* orthorhombic Mg₂ZnO₃ (space group Pmmm): HSE06 computed band gap 4.26 eV
* HfPdCuIn (space group F-43m): HSE03 computed band gap 0.00 eV
* orthorhombic TaRuO₄ (space group Cmmm): revTPSS computed band gap 0.00 eV
* triclinic RbAsCl₃F (space group P1): r²SCAN computed band gap 3.88 eV
* orthorhombic Na₃PSe₄ (sodium tetraselenophosphate) (space group Pmn2₁): HSEsol computed band gap 2.87 eV
* trigonal Sr₂SeI₂ (space group P-3m1): HSE06+D3 computed band gap 3.86 eV
* 1T-VSe2 (space group P-3m1): r²SCAN+D3(BJ)+SOC computed band gap 0.00 eV
* tetragonal Ti₄Ru₃In (space group P4/mmm): HSE12s computed band gap 0.00 eV
* monoclinic Bi₂Se₃ (bismuth triselenide) (space group C2/m): r²SCAN+D3(BJ) computed band gap 0.64 eV [lab value: Bi2Se3 (tetradymite, R-3m): band gap = 0.27 eV (298 K)]
* InGa3SbAs3 (space group Amm2), at 1 GPa: r²SCAN computed band gap 0.38 eV
* trigonal In₂Ga₂PSb₃ (space group P3m1), uniaxial strain ε = -0.8% along [0001]: r²SCAN computed band gap 0.00 eV
* pyrochlore scandium disilicate: HSE06 computed band gap 5.65 eV